Simulation summary

When orthorhombic ScPt2Sn (#59) is calculated with r²SCAN, the unscreened plasma energy of free electrons is 4.51 eV, the least unscreened plasma energy over polarisations is 3.25 eV, the lowest plasmon is 12.79 eV, the sunlight absorbed by an opaque piece is 43 %, the daylight through a 10 nm film is 28 % and the width of hyperbolic range is 0.00 eV. When HfTa2 (P63/mmc) is calculated with r²SCAN, the unscreened plasma energy of free electrons is 3.20 eV, the least unscreened plasma energy over polarisations is 2.86 eV, the lowest plasmon is 20.32 eV, the sunlight absorbed by an opaque piece is 38 %, the daylight through a 10 nm film is 16 % and the width of hyperbolic range is 0.00 eV. We ran r²SCAN on cubic Au4Zn3 (#229) and found that its unscreened plasma energy of free electrons is 8.37 eV, its plasmonic quality −ε1/ε2 at 633 nm is 2.5, its sunlight absorbed by an opaque piece is 14 %, its daylight through a 10 nm film is 34 % and its mean interband ε2 from 800 to 2500 nm is 40. We ran r²SCAN on Sc8Ge3Se4S (R-3m) and found that its unscreened plasma energy of free electrons is 3.52 eV, its least unscreened plasma energy over polarisations is 3.40 eV, its lowest plasmon is 17.73 eV, its sunlight absorbed by an opaque piece is 59 %, its daylight through a 10 nm film is 37 % and its width of hyperbolic range is 0.00 eV.